Simulation summary

Compound, Symmetry, Method, Mean imaginary relative permittivity ε″ due to interband transitions in the 800–2500 nm range, Mean absorption cross section per unit volume of a small sphere in water at wavelengths from 700 to 1350 nm [μm² per μm³], Mean absorption cross section per unit volume of a small sphere in water at wavelengths from 400 to 700 nm [μm² per μm³]
Na₆Pd₂As, P6̄2m, r2SCAN meta-GGA, 8.0, 4.3, 32.0
SrPtSb, P6̄m2, r2SCAN meta-GGA, 8.9, 5.5, 23.0
Th₇Ru₃, P6₃mc, r2SCAN meta-GGA, 77.1, 2.9, 12.7
B1 YSe, -, r2SCAN meta-GGA, 2.0, 4.0, 56.2
Rb2Zr5Se6S2, P-3m1, r2SCAN meta-GGA, 11.5, 13.3, 24.6
Chevrel-phase YMo₆S₈, -, r2SCAN meta-GGA, 2.9, 1.2, 8.0
tetragonal YC₂, I4/mmm, r2SCAN+rVV10, 1.0, 1.2, 81.2
LiMg₂Ru, Fm3̄m, r2SCAN meta-GGA, 41.3, 6.0, 18.8
LiPtSb, F4̄3m, r2SCAN meta-GGA, 17.7, 2.2, 47.2
SrAgO₂, P4/mmm, r2SCAN meta-GGA, 0.1, 8.9, 32.5